Computed values

r2SCAN meta-GGA predicts that Co₃MnNi₂Pd₂ [P4̄m2] has a longitudinal wave velocity of the polycrystalline aggregate of 5.433 km/s, a transverse elastic wave velocity in the polycrystal of 2.796 km/s and a Debye characteristic temperature from elastic data of 404.0 K.

PET-OMat-S (machine-learned potential) predicts that CrNi3S4 [P-43m] has a longitudinal wave velocity of the polycrystalline aggregate of 4.799 km/s, a transverse elastic wave velocity in the polycrystal of 2.520 km/s and a Debye characteristic temperature from elastic data of 323.4 K.

PET-MAD-S 1.6 (machine-learned potential) predicts that AuMgY₂ [Fm3̄m] has a longitudinal wave velocity of the polycrystalline aggregate of 3.630 km/s, a transverse elastic wave velocity in the polycrystal of 1.831 km/s and a Debye characteristic temperature from elastic data of 210.9 K.

MACE-MPA-0 (machine-learned potential) predicts that AlBr₆Mg [Fm3̄m] has a longitudinal wave velocity of the polycrystalline aggregate of 3.072 km/s, a transverse elastic wave velocity in the polycrystal of 1.090 km/s and a Debye characteristic temperature from elastic data of 113.3 K.